| Formula | Space group | Theory | Result |
|---|---|---|---|
| EuBO3 | P-1 | DFT (r2SCAN) | density 5.91 g/cc; energy relative to competing phases 35 meV per atom; cohesive energy per atom 6.37 eV atom⁻¹ |
| Rb4N5(N3)Br2 | Amm2 | r2SCAN+rVV10 | magnetic moment per atom 0.00 μ_B/atom |
| Rb2VO3 | C2/m | r2SCAN+U | magnetic moment per atom 0.00 μ_B/atom |
| Rb2Mg(CO3)2 | R-3m | DFT (r2SCAN) | average volume per atom 13.1 Å³/atom |